Within r2SCAN meta-GGA, O-site vacancy in 1:1 In:Sn amorphous oxide (cation atomic ratio) (mean over sites) (remark: a learned potential made the glass; not checked against measurements; the RPA puts such levels lower in energy; some of its traps are shallow in r2SCAN, and may ionise in a larger cell) is found to have a (+2/0) defect level below the bottom of the conduction band of -0.52 eV, a position of the +2/0 charge-state transition below the conduction band bottom, once each charge state has taken any downhill hop of -0.65 eV and an E<sub>C</sub> − ε(+2/0), both charge states at one site of -0.30 eV.
Within DD-PBE0, O_i in amorphous InGaZnO<sub>4</sub> generated with a cooling rate of 3 K/ps (at a site where it rests at charge 0 as a peroxide ion, with O bonded to Ga at 2.01 Å, In at 2.19 Å, In at 2.30 Å, and O bonded to Zn at 1.96 Å, In at 2.42 Å) (remark: a learned potential made the glass; not checked against measurements, and a related check on crystals missed; a single hole may be bound too weakly; one site in one model) is found to have a (0/-1) defect level below the bottom of the conduction band of 1.07 eV, a (-1/-2) defect level below the bottom of the conduction band of 1.49 eV, an acceptor ionization energy (0/-1) of 2.51 eV and a (-1/-2) defect level above the top of the valence band of 2.09 eV.
O interstitial in 10:1:1 (In:Ga:Zn) amorphous In-Ga-Zn oxide (at a site where it rests at charge 0 as a peroxide ion, with O bonded to In at 2.23 Å, In at 2.25 Å, and O bonded to Zn at 1.97 Å, In at 2.26 Å, In at 2.41 Å) was studied in HSE06 (relaxed in HSE06) (remark: a learned potential made the glass; not checked against measurements, and a related check on crystals missed; one site in one model), where its (-1/-2) defect level below the bottom of the conduction band equals 0.72 eV.
O-site vacancy in 5:1 In:Ge amorphous oxide (cation atomic ratio) (mean over 9 sites with 4 In around the O site) was studied in HSE06 hybrid DFT (remark: a learned potential made the glass; not checked against measurements; the RPA puts such levels lower in energy; some of its traps are shallow in r2SCAN, and may ionise in a larger cell; leaves out sites that trap nothing; at some sites another trap is over 1 eV lower), where its (+2/0) defect level below the bottom of the conduction band equals -0.53 eV and its position of the +2/0 charge-state transition below the conduction band bottom, once each charge state has taken any downhill hop equals -0.67 eV.
Within HSE06 (relaxed in HSE06), Cl on O's site in amorphous Ga-Zn oxide (Ga:Zn = 5:1) (at an O site originally bonded to Ga at 1.84 Å, Ga at 1.92 Å, Ga at 1.96 Å) (remark: a learned potential made the glass; not checked against measurements; one site in one model; one of its charges may have a lower form) is found to have a (+1/-1) defect level below the bottom of the conduction band of -0.41 eV.
Within HSE06 hybrid DFT, O interstitial in 1:3:6 (In:Ga:Zn) amorphous In-Ga-Zn oxide (at a site where it rests at charge 0 as a peroxide ion, with O bonded to Zn at 1.92 Å, Zn at 1.95 Å, Zn at 2.24 Å, and O bonded to Zn at 1.98 Å, Zn at 2.10 Å) (remark: a learned potential made the glass; not checked against measurements, and a related check on crystals missed; the RPA puts such levels lower in energy; one site in one model; includes a lasting rearrangement of the glass) is found to have a (0/-2) defect level below the bottom of the conduction band of 1.44 eV.
interstitial O in non-crystalline In-Ga oxide of metal ratio In:Ga = 1:5 (at a site where it rests at charge 0 as a peroxide ion, with O bonded to Ga at 1.97 Å, Ga at 2.01 Å, and O bonded to Ga at 1.92 Å, Ga at 2.02 Å) was studied in HISS (remark: a learned potential made the glass; not checked against measurements, and a related check on crystals missed; one site in one model; includes a lasting rearrangement of the glass), where its (0/-2) defect level below the bottom of the conduction band equals 2.00 eV and its (0/-2) defect level above the top of the valence band equals 2.04 eV.
Within HISS, O interstitial in 2:3:1 (In:Ga:Zn) amorphous In-Ga-Zn oxide (at a site where it rests at charge 0 as a peroxide ion, with O bonded to Ga at 2.09 Å, In at 2.26 Å, In at 2.42 Å, and O bonded to In at 2.18 Å, In at 2.28 Å) (remark: a learned potential made the glass; not checked against measurements, and a related check on crystals missed; a single hole may be bound too weakly; one site in one model; includes a lasting rearrangement of the glass; a lower form of another sort isn't counted) is found to have a (0/-1) defect level below the bottom of the conduction band of 1.36 eV, a (-1/-2) defect level below the bottom of the conduction band of 2.21 eV, an acceptor ionization energy (0/-1) of 2.42 eV and a (-1/-2) defect level above the top of the valence band of 1.57 eV.
Within HISS, interstitial O in non-crystalline In-Zn oxide of metal ratio In:Zn = 1:3 (at a site where it rests at charge 0 as a peroxide ion, with O bonded to Zn at 1.94 Å, Zn at 2.08 Å, Zn at 2.15 Å, and O bonded to Zn at 1.99 Å, Zn at 2.14 Å, Zn at 2.29 Å) (remark: a learned potential made the glass; not checked against measurements, and a related check on crystals missed; a single hole may be bound too weakly; one site in one model; includes a lasting rearrangement of the glass; a lower form of another sort isn't counted) is found to have a (0/-1) defect level below the bottom of the conduction band of 0.04 eV.
an O vacancy in amorphous In-Ga-Sn oxide (In:Ga:Sn = 4:1:1) (mean over sites) was studied in HISS (remark: a learned potential made the glass; not checked against measurements; leaves out sites that trap nothing, so probably too deep for the whole film; some of its traps are shallow in r2SCAN, and may ionise in a larger cell), where its (+2/0) defect level below the bottom of the conduction band equals -0.25 eV, its position of the +2/0 charge-state transition below the conduction band bottom, once each charge state has taken any downhill hop equals -0.49 eV and its E<sub>C</sub> − ε(+2/0), both charge states at one site equals 0.02 eV.
Within HISS, an interstitial O2 molecule in amorphous In-Ga oxide (In:Ga = 3:1) (at a site beside a void where it rests at charge 0 as a triplet O2 molecule, with O bonded to In at 2.36 Å, and O bonded to In at 2.50 Å) (remark: a learned potential made the glass; not checked against measurements, and a related check on crystals missed; one site in one model; includes a lasting rearrangement of the glass) is found to have a (-1/-2) defect level below the bottom of the conduction band of 0.59 eV.
Within HISS, the F-for-O substitution in amorphous Ga-Zn oxide with 1 Ga to every 5 Zn (mean over sites) (remark: a learned potential made the glass; not checked against measurements; some of its traps are shallow in r2SCAN, and may ionise in a larger cell) is found to have a (+1/-1) defect level below the bottom of the conduction band of -0.16 eV.
substitutional Cl at the O site in a-InGaZnO with In:Ga:Zn = 1:3:2 (at an O site originally bonded to Ga at 1.82 Å, Zn at 1.99 Å, Zn at 2.00 Å, Zn at 2.02 Å) was studied in r2SCAN meta-GGA (remark: a learned potential made the glass; not checked against measurements; one site in one model; one of its charges may have a lower form; includes a lasting rearrangement of the glass), where its (+1/-1) defect level below the bottom of the conduction band equals -0.50 eV.
Within DD-PBE0, an O vacancy in amorphous In-Ga oxide (In:Ga = 1:1) (mean over sites) (remark: a learned potential made the glass; not checked against measurements; some of its traps are shallow in r2SCAN, and may ionise in a larger cell) is found to have a (+2/0) defect level below the bottom of the conduction band of 0.08 eV.
A zinc interstitial in molybdenite (MoS<sub>2</sub>) [P6<sub>3</sub>/mmc, no. 194] was studied in DD-RSH-CAM (remark: a lower state may be missing; this method missed its lab check), where its donor ionization energy (+1/0) equals 0.50 eV.
interstitial O in non-crystalline In-Zn oxide of metal ratio In:Zn = 1:1 (at a site where it rests at charge 0 as a peroxide ion, with O bonded to Zn at 1.96 Å, Zn at 2.09 Å, and O bonded to Zn at 2.06 Å, In at 2.13 Å) was studied in HISS (remark: a learned potential made the glass; not checked against measurements, and a related check on crystals missed; a single hole may be bound too weakly; one site in one model), where its (0/-1) defect level below the bottom of the conduction band equals 0.14 eV, its (-1/-2) defect level below the bottom of the conduction band equals 1.74 eV, its acceptor ionization energy (0/-1) equals 2.61 eV and its (-1/-2) defect level above the top of the valence band equals 1.01 eV.
Within HISS, H interstitial in 3:1:2 (In:Al:Zn) amorphous In-Al-Zn oxide (154-atom sample no. 3) (remark: a learned potential made the glass; not checked against measurements) is found to have a charge transition level ε(+1/-1) below the CBM using the lowest-energy site of each charge state (-1 state restricted to the hydride) of -0.66 eV and a (+1/-1) charge transition level below the conduction band minimum, between the most stable site of each charge state of -0.45 eV.
Within HSE06 hybrid DFT, an aluminum interstitial in tungsten oxide (WO<sub>3</sub>) [P2<sub>1</sub>/c, no. 14] (remark: a lower state may be missing; a less sure level; may be too deep; the host's gap is unsure; this method missed its lab check) is found to have a (+3/+2) defect level below the bottom of the conduction band of 0.19 eV.
Within HISS, the F-for-O substitution in amorphous In-Zn oxide with 1 In to every 5 Zn (at an O site originally bonded to Zn at 1.93 Å, Zn at 1.99 Å, Zn at 2.04 Å, Zn at 2.07 Å) (remark: a learned potential made the glass; not checked against measurements; one site in one model; one of its charges may have a lower form; in a larger cell the conduction band may take its electrons) is found to have a (+1/-1) defect level below the bottom of the conduction band of -1.45 eV.
H interstitial in 1:1:1 (In:Ga:Mg) amorphous In-Ga-Mg oxide (mean over sites) was studied in DD-PBE0 (remark: a learned potential made the glass; not checked against measurements; some of its traps are shallow in r2SCAN, and may ionise in a larger cell), where its (+1/-1) defect level below the bottom of the conduction band equals 0.20 eV and its position of the +1/-1 charge-state transition below the conduction band bottom, once each charge state has taken any downhill hop equals 0.15 eV.
O interstitial in 3:1:1 (In:Ga:Zn) amorphous In-Ga-Zn oxide (at a site where it rests at charge 0 as a peroxide ion, with O bonded to In at 2.26 Å, In at 2.29 Å, In at 2.31 Å, and O bonded to In at 2.27 Å, In at 2.28 Å) was studied in HSE06 (relaxed in HSE06) (remark: a learned potential made the glass; not checked against measurements, and a related check on crystals missed; the RPA puts such levels lower in energy; one site in one model; includes a lasting rearrangement of the glass), where its (0/-2) defect level below the bottom of the conduction band equals 0.26 eV.
O interstitial in 2:1:2 (In:Ga:Zn) amorphous In-Ga-Zn oxide (at a site where it rests at charge 0 as a peroxide ion, with O bonded to Ga at 2.12 Å, In at 2.23 Å, and O bonded to Ga at 1.94 Å, Zn at 1.97 Å) was studied in r2SCAN meta-GGA (remark: a learned potential made the glass; not checked against measurements, and a related check on crystals missed; a single hole may be bound too weakly; one site in one model; includes a lasting rearrangement of the glass), where its (0/-1) defect level below the bottom of the conduction band equals 0.70 eV, its (-1/-2) defect level below the bottom of the conduction band equals 0.96 eV, its acceptor ionization energy (0/-1) equals 0.55 eV and its (-1/-2) defect level above the top of the valence band equals 0.30 eV.
interstitial H in non-crystalline Sn-Zn oxide of metal ratio Sn:Zn = 2:1 (mean over sites) was studied in HSE06 hybrid DFT (remark: a learned potential made the glass; not checked against measurements; the RPA puts such levels lower in energy), where its E<sub>CBM</sub> − ε(+1/-1) (hydride only for q = -1) equals -1.22 eV.
the N-for-O substitution in amorphous In-Zn oxide with 1 In to every 2 Zn (at an O site originally bonded to Zn at 2.00 Å, In at 2.08 Å, Zn at 2.09 Å, In at 2.09 Å) was studied in HSE06 hybrid DFT (remark: a learned potential made the glass; not checked against measurements, and a related check on crystals missed; a single hole may be bound too weakly; one site in one model; may include the glass's own relaxation; includes a lasting rearrangement of the glass), where its donor ionization energy (+1/0) equals -0.33 eV and its (+1/0) defect level above the top of the valence band equals 2.43 eV.